Calculations on the reaction Ni(Cp)* → Ni* + (Cp)* on Al/Ni-terminated NiAl(110) precovered with 12.8 Al per nm² (0.94 nm² cell) with harmonic transition-state theory on r2SCAN+rVV10//rev-vdW-DF2 (remark: the same calculation in rev-vdW-DF2 missed its lab check on clean surfaces' barriers; the surface itself rearranges; the barrier may be too high, as the path starts above the reactants' lowest state; the saddle is mainly another motion than the bond's breaking) yield a log10 of the backward rate constant in s⁻¹ (300 °C, per site at unit coverages) of 1.4.
Calculations on dissociation of adsorbed SiH3OC(CH3)(CHC(CH3)(O)) into acac* and SiH3* on Mo(110) (acac: acetylacetonate) with harmonic transition-state theory on optB88-vdW//rev-vdW-DF2 (remark: the same calculation in rev-vdW-DF2 missed its lab check on barriers; it probably has a faster way to split) yield a log10 of the backward rate constant in s⁻¹ (300 °C, per site at unit coverages) of 4.3 and a log10 of the reaction probability per collision from the gas (300 °C) of 0.0.
With harmonic transition-state theory on r2SCAN+rVV10//rev-vdW-DF2, we obtain for the reaction WOI2* → WOI* + I* on Si-terminated tetragonal WSi2(112) (remark: the same calculation in rev-vdW-DF2 missed its lab check on barriers; no saddle, as the path falls straight to the products) a log10 of the backward rate constant in s⁻¹ (300 °C, per site at unit coverages) of 6.3.
Calculations on the reaction NiCp(NO)* + O* → Ni(cyclo[CCHCHCHCH])(NO)* + OH* on Ni(111) with harmonic transition-state theory on optB88-vdW//rev-vdW-DF2 (remark: the same calculation in rev-vdW-DF2 missed its lab check on barriers; a ligand is bound by another atom than usual) yield a log10 of the backward rate constant in s⁻¹ (300 °C, per site at unit coverages) of 0.9.
With harmonic transition-state theory on optB88-vdW//rev-vdW-DF2, we obtain for the reaction Co(CH3C(O)CHC(CH2)O)(acac)2* → Co(acac)2* + CH3C(O)CHC(CH2)O* on Si-terminated CoSi2(111) (acac: acetylacetonate) (remark: the same calculation in rev-vdW-DF2 missed its lab check on barriers; no saddle, as the path falls straight to the products) a log10 of the backward rate constant in s⁻¹ (300 °C, per site at unit coverages) of 9.5.
With harmonic transition-state theory on r2SCAN+rVV10//rev-vdW-DF2, we obtain for the reaction O2* → 2 O* on N-terminated ε-TaN(10-11) (remark: the same calculation in rev-vdW-DF2 missed its lab check on barriers; probably too high; it probably has a faster way to split; no saddle, as the path falls straight to the products; a reactant or product has no intact minimum) a log10 of the backward rate constant in s⁻¹ (300 °C, per site at unit coverages) of -28.0.
Calculations on H2(ad) → 2 H(ad) on Ru(10-15) (EtCp precoverage: 2.4 nm⁻²) (A = 1.69 nm²) with harmonic transition-state theory on RPBE//rev-vdW-DF2 yield a log10 of the backward rate constant in s⁻¹ (300 °C, per site at unit coverages) of 7.0 and a log10 of the reaction probability per collision from the gas (300 °C, if the layer doesn't block it) of -2.8.
With harmonic transition-state theory on r2SCAN+rVV10//rev-vdW-DF2, we obtain for the reaction Al(CH3CH(CH2)CH3)(EtCp)* → Al(CH3CH(CH2)CH3)* + (EtCp)* on Al/Co-terminated CoAl(110) (remark: the same calculation in rev-vdW-DF2 missed its lab check on barriers; the energy of spin polarization is rev-vdW-DF2's; the slab's lower magnetic state isn't used) a log10 of the backward rate constant in s⁻¹ (300 °C, per site at unit coverages) of 8.8.
Calculations on the reaction SiBrI3* → SiBrI2* + I* on Si-terminated TiSi(210) (axes b < c < a) with harmonic transition-state theory on r2SCAN+rVV10//rev-vdW-DF2 (remark: the same calculation in rev-vdW-DF2 missed its lab check on barriers; it probably has a faster way to split; further bonds break past the saddle) yield a log10 of the backward rate constant in s⁻¹ (300 °C, per site at unit coverages) of 3.4 and a log10 of the reaction probability per collision from the gas (300 °C) of 0.0.
Calculations on *Ta(CH3)3 → *Ta(CH3)2 + *CH3 on the Si-terminated (10-12) facet of TaSi2 with harmonic transition-state theory on rev-vdW-DF2 (remark: this method missed its lab check on barriers) yield a log10 of the backward rate constant in s⁻¹ (300 °C, per site at unit coverages) of 4.8.
With harmonic transition-state theory on RPBE//rev-vdW-DF2, we obtain for the reaction TiHBr3* + H* → TiBr3* + H2* on Al-terminated γ-TiAl(110) (remark: may include the slab's own magnetism; the saddle is only one stage's, and another may be higher; a lower path, on which other bonds change too, may exist; DFT didn't follow the whole path) a log10 of the backward rate constant in s⁻¹ (300 °C, per site at unit coverages) of 4.2.
With harmonic transition-state theory on rev-vdW-DF2, we obtain for the reaction CuI* + Al* → AlI* + Cu* on Cu(111) (remark: this method missed its lab check on barriers; close to its periodic image, so may depend on the cell's size) a log10 of the backward rate constant in s⁻¹ (300 °C, per site at unit coverages) of 11.7.
With harmonic transition-state theory on optB88-vdW//rev-vdW-DF2, we obtain for Al(CH3)2Br* → Al(CH3)2* + Br* on W(110) (remark: the same calculation in rev-vdW-DF2 missed its lab check on barriers; no saddle was found on the path; a reactant or product has no intact minimum) a log10 of the backward rate constant in s⁻¹ (300 °C, per site at unit coverages) of 11.4.
Calculations on CH3NC(CH3)NC(a) → CH3CNCH3(a) + CN(a), RhAl(110), Al/Rh termination with harmonic transition-state theory on optB88-vdW//rev-vdW-DF2 (remark: the same calculation in rev-vdW-DF2 missed its lab check on barriers; a lower minimum than the products' lies just after the saddle) yield a log10 of the backward rate constant in s⁻¹ (300 °C, per site at unit coverages) of 3.7.
With harmonic transition-state theory on optB88-vdW//rev-vdW-DF2, we obtain for the splitting of adsorbed SiF2I into adsorbed SiFI and one fluorine adatom on the silicon-terminated (10-11) plane of hexagonal MoSi2 (remark: the same calculation in rev-vdW-DF2 missed its lab check on barriers; the surface itself rearranges) a log10 of the backward rate constant in s⁻¹ (300 °C, per site at unit coverages) of 9.7.
With harmonic transition-state theory on RPBE//rev-vdW-DF2, we obtain for the reaction Rh(C2H4)2(Cp)* → Rh(C2H4)2* + (Cp)* on Si-terminated MnP-type RhSi(011) (axes b < a < c) (remark: DFT didn't follow the whole path; the saddle is mainly another motion than the bond's breaking) a log10 of the backward rate constant in s⁻¹ (300 °C, per site at unit coverages) of -4.3 and a log10 of the reaction probability per collision from the gas (300 °C) of -15.0.